Calculated properties

PET-MAD-S 1.6 (machine-learned potential) predicts that cubic YPo (#225) has a highest phonon frequency at q = 0 for the cell used in the calculation of 139.4 cm^-1.